Simulation summary

1. C (Fd-3m), Mg on C's site next to O on C's site, charge +1, spin 3/2, about Cs symmetry, nucleus: C with 3 C at 1.47 to 1.51 Å and 1 Mg at 1.87 Å, 3.27 Å from the atom with the most spin, mean of 2 alike: DFT-HSE06 (remark: the ground state is unsure) isotropic ¹³C hyperfine coupling a 23.1 MHz, axial ¹³C hyperfine coupling b (A∥ = a + 2b) 18.7 MHz, net spin on the atom (in its Voronoi cell) 0.453 electrons, net s spin on the atom (in its PAW sphere) 0.020 electrons, net p spin on the atom (in its PAW sphere) 0.301 electrons
2. 4H-SiC, Ru_i, 4H polytype, charge -1, spin 1/2, about C1 symmetry, nucleus: C with 4 Si at 1.85 to 1.89 Å, 4.7 Å from the atom with the most spin: DD-PBE0 on HSE06 geometries isotropic ¹³C hyperfine coupling a 22.5 MHz, axial ¹³C hyperfine coupling b (A∥ = a + 2b) 2.07 MHz, net spin on the atom (in its Voronoi cell) 0.021 electrons